First-principles data

Formula; Theory; Remark; Result
In₀.₀₆₂₅Al₀.₉₃₇₅As₀.₆₈₇₅P₀.₃₁₂₅/AlAsP (P content 18.75%) heterostructure (substrate: GaAs(001)); HSE06+SOC; -; "CBO (AlAs₀.₈₁₂₅P₀.₁₈₇₅ relative to In₀.₀₆₂₅Al₀.₉₃₇₅As₀.₆₈₇₅P₀.₃₁₂₅) -0.007 eV; VBO (In₀.₀₆₂₅Al₀.₉₃₇₅As₀.₆₈₇₅P₀.₃₁₂₅ relative to AlAs₀.₈₁₂₅P₀.₁₈₇₅) 0.007 eV; calculated band gap of In₀.₀₆₂₅Al₀.₉₃₇₅As₀.₆₈₇₅P₀.₃₁₂₅ 1.959 eV; calculated band gap of AlAs₀.₈₁₂₅P₀.₁₈₇₅ 1.959 eV"
In0.9375Ga0.0625As/Al0.375Ga0.625Sb on Al0.8125Ga0.1875Sb(001); HSE06+SOC; -; "CBO (Al₀.₃₇₅Ga₀.₆₂₅Sb relative to In₀.₉₃₇₅Ga₀.₀₆₂₅As) 1.182 eV; VBO (In₀.₉₃₇₅Ga₀.₀₆₂₅As relative to Al₀.₃₇₅Ga₀.₆₂₅Sb) -0.348 eV; calculated band gap of In₀.₉₃₇₅Ga₀.₀₆₂₅As 0.165 eV; calculated band gap of Al₀.₃₇₅Ga₀.₆₂₅Sb 0.999 eV"
In₀.₁₂₅Al₀.₂₅Ga₀.₆₂₅Sb/AlSb heterostructure (substrate: InP₀.₅₆₂₅Sb₀.₄₃₇₅(001)); HSE06+SOC; -; "CBO (AlSb relative to In₀.₁₂₅Al₀.₂₅Ga₀.₆₂₅Sb) 0.392 eV; VBO (In₀.₁₂₅Al₀.₂₅Ga₀.₆₂₅Sb relative to AlSb) 0.369 eV; calculated band gap of In₀.₁₂₅Al₀.₂₅Ga₀.₆₂₅Sb 0.781 eV; calculated band gap of AlSb 1.541 eV"
GeSn (Sn content 6.25%)/SiGe (Ge content 84.375%) heterostructure (substrate: Ge(001)); HSE06+SOC; -; "CBO (Si₀.₁₅₆₂₅Ge₀.₈₄₃₇₅ relative to Ge₀.₉₃₇₅Sn₀.₀₆₂₅) 0.071 eV; VBO (Ge₀.₉₃₇₅Sn₀.₀₆₂₅ relative to Si₀.₁₅₆₂₅Ge₀.₈₄₃₇₅) 0.227 eV; calculated band gap of Ge₀.₉₃₇₅Sn₀.₀₆₂₅ 0.546 eV; calculated band gap of Si₀.₁₅₆₂₅Ge₀.₈₄₃₇₅ 0.844 eV"
InAs/In₀.₆₂₅Ga₀.₃₇₅As₀.₃₇₅Sb₀.₆₂₅ heterostructure (substrate: InAs₀.₈₁₂₅Sb₀.₁₈₇₅(001)); HSE06+SOC; -; "CBO (In₀.₆₂₅Ga₀.₃₇₅As₀.₃₇₅Sb₀.₆₂₅ relative to InAs) 0.385 eV; VBO (InAs relative to In₀.₆₂₅Ga₀.₃₇₅As₀.₃₇₅Sb₀.₆₂₅) -0.374 eV; calculated band gap of InAs 0.169 eV; calculated band gap of In₀.₆₂₅Ga₀.₃₇₅As₀.₃₇₅Sb₀.₆₂₅ 0.180 eV"
Si₀.₄₆₈₇₅Ge₀.₅Sn₀.₀₃₁₂₅/Ge heterostructure (substrate: Ge(001)); HSE06+SOC; -; "CBO (Ge relative to Si₀.₄₆₈₇₅Ge₀.₅Sn₀.₀₃₁₂₅) 0.249 eV; VBO (Si₀.₄₆₈₇₅Ge₀.₅Sn₀.₀₃₁₂₅ relative to Ge) -0.251 eV; calculated band gap of Si₀.₄₆₈₇₅Ge₀.₅Sn₀.₀₃₁₂₅ 0.718 eV; calculated band gap of Ge 0.716 eV"
SrZrO₃/KNbO₃ heterostructure (substrate: SrZrO₃(001)); a dielectric-dependent hybrid+SOC; this method failed a lab check: barrier for electrons; CBO (KNbO₃ relative to SrZrO₃) -2.446 eV
ZnTe/In₀.₁₂₅Al₀.₁₂₅Ga₀.₇₅Sb heterostructure (substrate: Al₀.₇₅Ga₀.₂₅Sb(110)); HSE06+SOC; this method failed a lab check: barrier for electrons; CBO (In₀.₁₂₅Al₀.₁₂₅Ga₀.₇₅Sb relative to ZnTe) -0.518 eV
Ge/MgSSe (Se content 12.5%) heterostructure (substrate: Ge(110)); HSE06+SOC; this method failed a lab check: barrier for electrons; CBO (MgS₀.₈₇₅Se₀.₁₂₅ relative to Ge) 0.473 eV
Al0.8125Ga0.1875As0.6875P0.3125/Al0.5625Ga0.4375As0.3125P0.6875 on In0.375Al0.625P(001); HSE06+SOC; -; "CBO (Al₀.₅₆₂₅Ga₀.₄₃₇₅As₀.₃₁₂₅P₀.₆₈₇₅ relative to Al₀.₈₁₂₅Ga₀.₁₈₇₅As₀.₆₈₇₅P₀.₃₁₂₅) -0.044 eV; VBO (Al₀.₈₁₂₅Ga₀.₁₈₇₅As₀.₆₈₇₅P₀.₃₁₂₅ relative to Al₀.₅₆₂₅Ga₀.₄₃₇₅As₀.₃₁₂₅P₀.₆₈₇₅) -0.036 eV; calculated band gap of Al₀.₈₁₂₅Ga₀.₁₈₇₅As₀.₆₈₇₅P₀.₃₁₂₅ 1.966 eV; calculated band gap of Al₀.₅₆₂₅Ga₀.₄₃₇₅As₀.₃₁₂₅P₀.₆₈₇₅ 1.886 eV"
β-Al₀.₂₅In₀.₂₅Ga₁.₅O₃/β-Ga₂O₃ heterostructure (substrate: β-Al₀.₂₅In₀.₂₅Ga₁.₅O₃(−201)); a dielectric-dependent hybrid+SOC; -; "CBO (β-Ga₂O₃ relative to β-Al₀.₂₅In₀.₂₅Ga₁.₅O₃) -0.134 eV; calculated band gap of β-Al₀.₂₅In₀.₂₅Ga₁.₅O₃ 4.949 eV; calculated band gap of β-Ga₂O₃ 4.891 eV"
KSbO₃/KTa₀.₅Sb₀.₅O₃ heterostructure (substrate: SrTiO₃(001)); a dielectric-dependent hybrid+SOC; this method failed a lab check: barrier for electrons; CBO (KTa₀.₅Sb₀.₅O₃ relative to KSbO₃) 3.855 eV
InGaAs (In content 43.75%)/GaAsSb (Sb content 37.5%) heterostructure (substrate: InP(001)); HSE06+SOC; -; "CBO (GaAs₀.₆₂₅Sb₀.₃₇₅ relative to In₀.₄₃₇₅Ga₀.₅₆₂₅As) 0.341 eV; VBO (In₀.₄₃₇₅Ga₀.₅₆₂₅As relative to GaAs₀.₆₂₅Sb₀.₃₇₅) -0.331 eV; calculated band gap of In₀.₄₃₇₅Ga₀.₅₆₂₅As 0.627 eV; calculated band gap of GaAs₀.₆₂₅Sb₀.₃₇₅ 0.637 eV"
In₀.₁₂₅Ga₀.₈₇₅As₀.₉₃₇₅P₀.₀₆₂₅/AlGaAs (Al content 31.25%) heterostructure (substrate: In₀.₈₇₅Al₀.₁₂₅P(001)); HSE06+SOC; -; "CBO (Al₀.₃₁₂₅Ga₀.₆₈₇₅As relative to In₀.₁₂₅Ga₀.₈₇₅As₀.₉₃₇₅P₀.₀₆₂₅) 0.323 eV; VBO (In₀.₁₂₅Ga₀.₈₇₅As₀.₉₃₇₅P₀.₀₆₂₅ relative to Al₀.₃₁₂₅Ga₀.₆₈₇₅As) 0.133 eV; calculated band gap of In₀.₁₂₅Ga₀.₈₇₅As₀.₉₃₇₅P₀.₀₆₂₅ 0.796 eV; calculated band gap of Al₀.₃₁₂₅Ga₀.₆₈₇₅As 1.252 eV"
InAsP (P content 68.75%)/AlPSb (Sb content 75%) heterostructure (substrate: GaSb(110)); HSE06+SOC; -; "CBO (AlP₀.₂₅Sb₀.₇₅ relative to InAs₀.₃₁₂₅P₀.₆₈₇₅) 1.019 eV; VBO (InAs₀.₃₁₂₅P₀.₆₈₇₅ relative to AlP₀.₂₅Sb₀.₇₅) -0.313 eV; calculated band gap of InAs₀.₃₁₂₅P₀.₆₈₇₅ 0.606 eV; calculated band gap of AlP₀.₂₅Sb₀.₇₅ 1.313 eV"
BaTiO₃/BiScO₃ heterostructure (substrate: BaTiO₃(001)); a dielectric-dependent hybrid+SOC; this method failed a lab check: barrier for electrons; CBO (BiScO₃ relative to BaTiO₃) 1.022 eV